Simulation summary

## bare W(110), reaction Hf(NEtMe)4 → Hf(NEtMe)3* + NEtMe* (Hf(NEtMe)4 = tetrakis(ethylmethylamido)hafnium) at a full inhibitor layer of acetic acid (bound by AcOH → C2H3O2* + ½ H2; 7.4 per nm²), 1.48 nm² cell, gas at 10 Pa
transition-state theory on r2SCAN+rVV10 results
remark: not checked against measurements; a surface atom is drawn up, over an unknown barrier; from a constrained structure, not a true saddle; the inhibitors move aside, over an unknown barrier; with estimated vibrations
log10(A / s⁻¹) for the reaction from the adsorbed state at 250 °C: 9.6
common logarithm of the forward reaction rate coefficient (per second, from the adsorbed state) at 250 °C: -60.3

## clean Mo(110) surface, reaction Ru(EtCp)2 → Ru(EtCp)* + EtCp* (Ru(EtCp)2 = bis(ethylcyclopentadienyl)ruthenium) at a full inhibitor layer of 3-hexyne (bound by hexyne → C6H9* + ½ H2; 3.3 per nm²), less one molecule per cell,, 1.54 nm² cell, gas at 10 Pa
transition-state theory on r2SCAN+rVV10 results
remark: not checked against measurements; from a constrained structure, not a true saddle; the inhibitors move aside, over an unknown barrier; with estimated vibrations
log10(A / s⁻¹) for the reaction from the adsorbed state at 250 °C: 12.9
common logarithm of the forward reaction rate coefficient (per second, from the adsorbed state) at 250 °C: -0.3

## amorphous SiO2 with 4.1 OH per nm², reaction Ru(tmm)(CO)3 → Ru(tmm)(CO)2* + CO (Ru(tmm)(CO)3 = tricarbonyl(trimethylenemethane)ruthenium) at a full inhibitor layer of 1,2,4-triazole (bound by triazole + OH* → C2H2N3* + H2O; 3.4 per nm²), less one molecule per cell,, 1.45 nm² cell, gas at 10 Pa
transition-state theory on r2SCAN+rVV10 results
remark: not checked against measurements; one patch of a glass that a learned potential made; the slab has a lower form; with estimated vibrations
log10(A / s⁻¹) for the reaction from the adsorbed state at 250 °C: 11.9
common logarithm of the forward reaction rate coefficient (per second, from the adsorbed state) at 250 °C: -6.9

## OH-terminated amorphous HfO$_2$ (6.7 OH nm⁻²), reaction [C4H9S]* + Hf(OtBu)4 → OtBu* + [C4H9S]Hf(OtBu)3 (Hf(OtBu)4 = tetrakis(tert-butoxo)hafnium) at a full inhibitor layer of butanethiol (bound by BuSH + OH* → C4H9S* + H2O; 3.3 per nm²), 1.19 nm² cell, gas at 10 Pa
transition-state theory on r2SCAN+rVV10 results
remark: not checked against measurements; crowded by its periodic images; from a constrained structure, not a true saddle; one patch of a glass that a learned potential made; with estimated vibrations
log10(A / s⁻¹) for the reaction from the adsorbed state at 250 °C: 9.6
common logarithm of the forward reaction rate coefficient (per second, from the adsorbed state) at 250 °C: -8.1

## clean Cu(111) surface, reaction Hf(NMe2)4 → Hf(NMe2)3* + NMe2* (Hf(NMe2)4 = tetrakis(dimethylamido)hafnium) at a full inhibitor layer of iodoethane (bound by EtI → C2H5* + I*; 2.7 per nm²), 1.48 nm² cell, gas at 10 Pa
transition-state theory on r2SCAN+rVV10 results
remark: not checked against measurements; an unconfirmed saddle; the inhibitors move aside, over an unknown barrier; with estimated vibrations
log10(A / s⁻¹) for the reaction from the adsorbed state at 250 °C: 9.9
common logarithm of the forward reaction rate coefficient (per second, from the adsorbed state) at 250 °C: -6.0

## amorphous Si3N4 with 4.3 NH2 and 4.3 NH per nm², carrying the product of RuO4 → RuO4* (with new covalent bonds), reaction RuO2(μ-O)2* + H2 → RuHO(OH)(μ-O)2*, 1.16 nm² cell, gas at 10 Pa
transition-state theory on r2SCAN+rVV10 results
remark: not checked against measurements; a spin crossing wasn't calculated; its edge-sharing tetrahedra may be unusually reactive; one patch of a glass that a learned potential made; the precursor's own reaction is doubtful; the slab has a lower form; with estimated vibrations
log10(A / s⁻¹) for the reaction from the adsorbed state at 250 °C: 10.8
common logarithm of the forward reaction rate coefficient (per second, from the adsorbed state) at 250 °C: 3.4

## clean Ru(0001) surface, reaction RuO4 → RuO3* + O* at a full inhibitor layer of methanesulfonic acid (bound by MeSO3H → CH3SO3* + ½ H2; 5.7 per nm²), 1.57 nm² cell, gas at 10 Pa
transition-state theory on r2SCAN+rVV10 results
remark: not checked against measurements; each molecule is taken to wait as the bound ion; from a constrained structure, not a true saddle; includes a rearrangement of the surface; the adsorbed precursor is ionized, so this holds only at about one per cell; the inhibitors move aside, over an unknown barrier; the top may be a constrained point on the way into the layer; with estimated vibrations
log10(A / s⁻¹) for the reaction from the adsorbed state at 250 °C: 12.1
common logarithm of the forward reaction rate coefficient (per second, from the adsorbed state) at 250 °C: -8.0

## OH-terminated amorphous Al$_2$O$_3$ (7.2 OH nm⁻²), reaction Mo(cht)(CO)3 → Mo(cht)(CO)2* + CO (Mo(cht)(CO)3 = tricarbonyl(cycloheptatriene)molybdenum) at a full inhibitor layer of acetic acid (bound by AcOH + OH* → C2H3O2* + H2O; 5.4 per nm²), less one molecule per cell,, 1.11 nm² cell, gas at 10 Pa
transition-state theory on r2SCAN+rVV10 results
remark: not checked against measurements; a spectator ligand has slipped on or left its metal; one patch of a glass that a learned potential made; the reference layer relaxed to a lower form; the slab has a lower form; with estimated vibrations
log10(A / s⁻¹) for the reaction from the adsorbed state at 250 °C: 11.8
common logarithm of the forward reaction rate coefficient (per second, from the adsorbed state) at 250 °C: -13.0